First-principles data

r2SCAN+U+rVV10 run on Tl3Fe2Cl8 (space group P-1) finished: nearest neighbours (Fe–Cl) = 2.24 Å, nearest neighbours (Tl–Cl) = 3.08 Å
r²SCAN run on Mo3 Nb1 Ta2 (space group P4/mmm, #123) finished: nearest neighbours (Nb–Mo) = 2.78 Å, nearest neighbours (Ta–Mo) = 2.78 Å
r²SCAN run on ordered Na₀.₅Li₀.₅Al₂SiO₆H (space group C2, #5) finished: nearest neighbours (H–O) = 0.96 Å, nearest neighbours (Si–O) = 1.62 Å, nearest neighbours (Al–O) = 1.74 Å, nearest neighbours (Li–O) = 2.07 Å, nearest neighbours (Na–O) = 2.44 Å
r2SCAN+rVV10 run on C7H10S2 (space group Fdd2) finished: nearest neighbours (C–H) = 1.08 Å, nearest neighbours (C–C) = 1.50 Å, nearest neighbours (C–S) = 1.83 Å
r2SCAN+rVV10 run on Cs3H2I (space group P-3m1) finished: nearest neighbours (Cs–H) = 3.22 Å, nearest neighbours (Cs–I) = 3.75 Å
r²SCAN run on Cr2 Rh9 Zn1 (space group P4/mmm, #123) finished: nearest neighbours (Cr–Rh) = 2.63 Å, nearest neighbours (Rh–Rh) = 2.66 Å, nearest neighbours (Rh–Zn) = 2.67 Å
r²SCAN run on Ca6 Cu1 Ga5 (space group Cmmm, #65) finished: nearest neighbours (Ca–Cu) = 3.11 Å, nearest neighbours (Ca–Ga) = 3.12 Å
r²SCAN run on Ba1 In2 Mg2 (space group P4/nmm, #129) finished: nearest neighbours (Mg–In) = 2.89 Å, nearest neighbours (Ba–Mg) = 3.75 Å
r2SCAN+rVV10 run on Br6 I1 U1 (space group C2/m, #12) finished: nearest neighbours (U–Br) = 2.64 Å, nearest neighbours (I–Br) = 2.70 Å
r²SCAN run on Al1 Ga2 Ni1 Pt2 Zr3 (space group Amm2, #38) finished: nearest neighbours (Ni–Al) = 2.47 Å, nearest neighbours (Ni–Ga) = 2.49 Å, nearest neighbours (Pt–Al) = 2.68 Å, nearest neighbours (Zr–Ni) = 2.76 Å, nearest neighbours (Zr–Pt) = 2.79 Å
r2SCAN+U run on Ca2 Cr1 O6 Rh1 (space group P2₁/c, #14) finished: nearest neighbours (Cr–O) = 1.93 Å, nearest neighbours (Rh–O) = 1.97 Å, nearest neighbours (Ca–O) = 2.29 Å
r2SCAN+rVV10 run on Br5 Nb1 Rb2 S1 (space group I4mm, #107) finished: nearest neighbours (Nb–S) = 2.19 Å, nearest neighbours (Nb–Br) = 2.57 Å, nearest neighbours (Rb–Br) = 3.65 Å
r²SCAN run on Au9 Sr1 Zn3 (space group C2/m, #12) finished: nearest neighbours (Au–Zn) = 2.60 Å, nearest neighbours (Sr–Au) = 3.24 Å
r²SCAN run on Au1 Sn5 (space group Cmmm, #65) finished: nearest neighbours (Au–Sn) = 2.95 Å, nearest neighbours (Sn–Sn) = 3.20 Å
r²SCAN run on Ca1 Co6 Ga6 (space group Immm, #71) finished: nearest neighbours (Co–Co) = 2.47 Å, nearest neighbours (Co–Ga) = 2.50 Å, nearest neighbours (Ca–Ga) = 2.91 Å
r²SCAN run on Ag5 Al2 Y1 (space group Immm, #71) finished: nearest neighbours (Ag–Al) = 2.57 Å, nearest neighbours (Y–Al) = 3.19 Å